{"compound": "Sr5GeP2", "space_group": "I-4, tetragonal", "system": "spin polarisation off", "method": "r2SCAN meta-GGA", "density ρ [g/cm^3]": 3.53, "cohesive energy per atom [eV per atom]": 3.41, "N(EF) [per eV per atom]": 0.078}
{"compound": "HgGaF5", "space_group": "C2/c", "method": "r2SCAN+rVV10", "ΔHf [eV per atom]": -2.4}
{"compound": "GaMoSbSe5", "space_group": "P-1", "method": "r2SCAN+rVV10", "density ρ [g/cm^3]": 5.77, "energy relative to competing phases [meV/atom]": 42, "cohesive energy per atom [eV per atom]": 3.72}
{"compound": "In2SiO5", "space_group": "P2_1/c, monoclinic", "method": "r2SCAN meta-GGA", "net magnetization [μ_B/atom]": 0.0}
{"compound": "Mo2O5", "space_group": "P21/c", "method": "r2SCAN+rVV10", "density ρ [g/cm^3]": 5.57, "cohesive energy per atom [eV per atom]": 5.85, "N(EF) [per eV per atom]": 0.255}
{"compound": "Mn2FeOsO6", "space_group": "R3, rhombohedral", "method": "r2SCAN+U", "largest site-resolved magnetic moment [μ_B]": 4.11, "spontaneous magnetization [T]": 0.22, "E(lowest non-FM order) − E(FM) [meV per magnetic atom]": -210}
{"compound": "Be4SnS4", "space_group": "Cm, monoclinic", "method": "r2SCAN+rVV10", "ΔHf [eV per atom]": -1.1}
{"compound": "Ru2IrO7", "space_group": "P21/c", "method": "r2SCAN+rVV10", "density ρ [g/cm^3]": 8.04, "energy relative to competing phases [meV/atom]": 7, "cohesive energy per atom [eV per atom]": 5.14, "N(EF) [per eV per atom]": 0.23}
{"compound": "chalcopyrite CdGeP2", "space_group": "I-42d", "experiment": "band gap = 1.72 eV (chalcopyrite)", "method": "HSE06 hybrid DFT", "theoretical band gap [eV]": 1.7}
{"compound": "FeIr", "space_group": "Pm-3m, cubic", "method": "r2SCAN meta-GGA", "theoretical band gap [eV]": 0.0}
{"compound": "Fe3As", "space_group": "P63/mmc", "method": "DFT (PBEsol)", "net magnetization [μ_B/atom]": 1.5}
{"compound": "Cu2TaO4", "space_group": "P21/c", "method": "r2SCAN+rVV10", "largest site-resolved magnetic moment [μ_B]": 0.63, "spontaneous magnetization [T]": 0.00, "E(lowest non-FM order) − E(FM) [meV per magnetic atom]": -15}
{"compound": "BeCN2", "space_group": "P63cm", "system": "(10-10) surface", "method": "r2SCAN meta-GGA", "surface energy γ [J/m2]": 0.8}
{"compound": "barium acetylide", "space_group": "Cmcm, orthorhombic", "method": "DD-r2SCANH with spin-orbit coupling", "theoretical band gap [eV]": 4.0}
{"compound": "Mn4OsIr2Ga(113) slab", "space_group": "P4/mmm, tetragonal", "method": "r2SCAN meta-GGA", "workfunction [eV]": 4.6}
{"compound": "Ba2BiFeO6", "space_group": "Fm-3m, cubic", "method": "r2SCAN+U", "shear modulus [GPa]": 84, "Young's modulus [GPa]": 210}
{"compound": "Y6Fe3Ni(011) slab", "space_group": "Amm2, orthorhombic", "method": "r2SCAN meta-GGA", "surface energy γ [J/m2]": 1.1}
{"compound": "BaLaO2", "space_group": "P-3m1, trigonal", "method": "r2SCAN meta-GGA", "ΔHf [eV per atom]": -3.0}
{"compound": "Ta3Te5", "space_group": "C2/m", "method": "r2SCAN+rVV10", "net magnetization [μ_B/atom]": 0.0}
{"compound": "CaFe2N3", "space_group": "Cmc2_1, orthorhombic", "system": "double counting: following, bands: pbesol, kelvin: 600", "method": "PBEsol+DMFT at 600 K, paramagnetic", "energy gap from paramagnetic DMFT [eV]": 0.0, "local magnetic moment at long times in dynamical mean-field theory [μ_B]": 3.53, "instantaneous local moment from dynamical mean-field theory [μ_B]": 3.73}
{"compound": "FeIrGa", "space_group": "C2/m, monoclinic", "method": "r2SCAN with spin-orbit coupling in second variation", "μ_orb of the most magnetic atom (r2SCAN) [μ_B]": 0.071}
{"compound": "Ta3Ir3Bi2", "space_group": "P4/nmm", "method": "r2SCAN+rVV10", "cell volume per atom [Å³ per atom]": 20}
{"compound": "beta-vanadium oxyphosphate", "method": "r2SCAN meta-GGA", "incompressibility [GPa]": 51}
{"compound": "Bi2Fe2O5", "space_group": "Cc, monoclinic", "method": "r2SCAN+U+rVV10", "density ρ [g/cm^3]": 7.99, "energy relative to competing phases [meV/atom]": 142}
{"compound": "Ca5Nb3O12", "space_group": "P21/c", "method": "r2SCAN meta-GGA", "largest site-resolved magnetic moment [μ_B]": 0.31, "spontaneous magnetization [T]": 0.00, "E(lowest non-FM order) − E(FM) [meV per magnetic atom]": -11}
{"compound": "Sc2Ir5AlB2", "space_group": "P4/mbm, tetragonal", "method": "r2SCAN meta-GGA", "cell volume per atom [Å³ per atom]": 13}
{"compound": "Ag2S2O5", "space_group": "C2, monoclinic", "method": "r2SCAN+rVV10", "density ρ [g/cm^3]": 4.82, "energy relative to competing phases [meV/atom]": 31, "cohesive energy per atom [eV per atom]": 3.93}
{"compound": "IrO3F", "space_group": "P-1, triclinic", "method": "r2SCAN+rVV10", "largest site-resolved magnetic moment [μ_B]": 1.14, "spontaneous magnetization [T]": 0.00, "absolute spin polarisation at the Fermi level [%]": 0.00, "E(lowest non-FM order) − E(FM) [meV per magnetic atom]": -22}
{"compound": "Sm2Pt9Al14", "space_group": "I4/mmm, tetragonal", "method": "DFT (PBEsol)", "shear modulus [GPa]": 38, "Young's modulus [GPa]": 104}
{"compound": "Nd2CuTiO6", "space_group": "P21/c", "method": "r2SCAN meta-GGA", "density ρ [g/cm^3]": 6.85, "energy relative to competing phases [meV/atom]": 27}
{"compound": "CdIn2GeAs4", "space_group": "I-42m, tetragonal", "method": "r2SCAN meta-GGA", "incompressibility [GPa]": 59}
{"compound": "BaBe(CO3)2", "space_group": "C2, monoclinic", "method": "HSE06 hybrid DFT", "Young's modulus calculated with HSE06 [GPa]": 49, "shear modulus [GPa]": 19, "elastic bulk modulus [GPa]": 37, "modulus of rigidity for the most compliant shear plane and direction [GPa]": 4.1, "minimum linear compressibility normalized by volumetric compressibility (β_min/βV) [%]": -15.9}